{"formula": "H-elimination step Mo((CH₃)₃CN)2(N(CH₃)₂)2* → Mo((CH₃)₃CN)2(CH₃NCH₂)(N(CH₃)₂)* + H* on an Mo(110) surface carrying 14.3 Zn atoms nm⁻²", "case": "1.75 nm² cell", "xc": "optB88-vdW//rev-vdW-DF2", "remark": "the same calculation in rev-vdW-DF2 missed its lab check on clean surfaces' barriers", "reaction barrier measured from the adsorbed reactant [eV]": 1.53, "energy of the activated complex relative to the reactant in the gas phase [eV]": 0.10}
{"formula": "pristine (1̄11) facet of m-ZrO₂", "case": "Cl atom (bonded to 3 F, and to O of the surface) of intact adsorbed ClF3, coverage 0.75 per nm²", "xc": "PBEsol ΔSCF on r2SCAN+rVV10 geometries", "remark": "not checked against measurements; at best metastable, as a reacted form is lower; less sure, as electrons probably drifted into a level that the hole pulls down", "Cl 2p3/2 XPS peak shift in binding energy, referenced to Cl with 3 bonded F neighbours in ClF₃ vapour [eV]": -4.38}